PBE+D3(BJ) predicts that trigonal tellurium (space group #152) (under biaxial strain of +1.5% in the (11$\bar{2}$0) plane, other dimensions fixed) has a mean nearest-neighbor separation of 2.929 Å, a distance from tellurium to the closest atom in its first coordination shell of 2.927 Å and a maximum distance from Te to its first-shell neighbors of 2.932 Å.
DFT (PBEsol) gives ZrTiPd$_2$Si$_4$ (space group #6) (under +3% shear between [010] and [001]) a mean nearest-neighbor separation of 2.470 Å, a distance from palladium to the closest atom in its first coordination shell of 2.467 Å and a maximum distance from Pd to its first-shell neighbors of 2.790 Å.
DFT (PBE) gives PdNiSi$_2$ (space group #4) (under biaxial strain of +1% in the (010) plane, other dimensions fixed) a mean nearest-neighbor separation of 2.438 Å, a distance from palladium to the closest atom in its first coordination shell of 2.449 Å and a maximum distance from Pd to its first-shell neighbors of 3.075 Å.
DFT (PBEsol) gives ordered CdS$_{0.5}$Se$_{0.5}$ (space group #115) (under +2.4% shear between [100] and [001]) a mean nearest-neighbor separation of 2.552 Å, a distance from sulfur to the closest atom in its first coordination shell of 2.532 Å and a maximum distance from S to its first-shell neighbors of 2.534 Å.
DFT (PBEsol) predicts that V$_3$RuCo$_2$Si$_3$ (space group #44) (under biaxial strain of +2.4% in the (001) plane, other dimensions fixed) has a mean nearest-neighbor separation of 2.369 Å, a distance from ruthenium to the closest atom in its first coordination shell of 2.346 Å and a maximum distance from Ru to its first-shell neighbors of 2.535 Å.
DFT (PBEsol) gives hcp La (space group P63/mmc) (remark: doubtful: the k-mesh, or the interpolation on it, may be too coarse) a mean nearest-neighbor separation of 3.648 Å, a distance from lanthanum to the closest atom in its first coordination shell of 3.648 Å and a maximum distance from La to its first-shell neighbors of 3.658 Å.
DFT (PBE) predicts that a sheet of BiAsS3 has a mean nearest-neighbor separation of 2.438 Å, a vertical height h between the lowest and highest atoms of 6.580 Å, an a-axis length of 3.752 Å, a b lattice parameter of 14.07 Å and a ⟨d⟩ from the As site to its 3 NNs of 2.377 Å.
DFT (PBE) predicts that ordered Sc$_{0.75}$In$_{0.25}$N (space group #47) (under +4.5% shear between [100] and [010]) has a mean nearest-neighbor separation of 2.262 Å, a distance from scandium to the closest atom in its first coordination shell of 2.230 Å and a maximum distance from Sc to its first-shell neighbors of 2.291 Å.
DFT (PBEsol) predicts that Hg6SSe5 (space group P3m1) (on the lattice of Cd6SSe5) has a mean nearest-neighbor separation of 2.608 Å and a ⟨d⟩ from the Hg site to its 4 NNs of 2.620 Å.
DFT (PBE) predicts that Sr2ZrPbO6 (space group Amm2) (on the lattice of Sr2ZrTiO6) has a mean nearest-neighbor separation of 2.147 Å and a ⟨d⟩ from the Pb site to its 4 NNs of 2.045 Å.
DFT (PBE) gives Sr2ZrRuO6 (space group I4/m) (+1.5% uniaxial strain along [100], other dimensions held) a mean nearest-neighbor separation of 2.144 Å, a distance from zirconium to the closest atom in its first coordination shell of 2.082 Å and a maximum distance from Zr to its first-shell neighbors of 2.099 Å.
DFT (PBEsol) gives a two-dimensional (2D) nanosheet of TiVSnS$_6$ (isotropic in-plane strain of +2%) a mean nearest-neighbor separation of 2.396 Å, a vertical height h between the lowest and highest atoms of 2.883 Å, a distance from titanium to the closest atom in its first coordination shell of 2.383 Å and a maximum distance from Ti to its first-shell neighbors of 2.484 Å.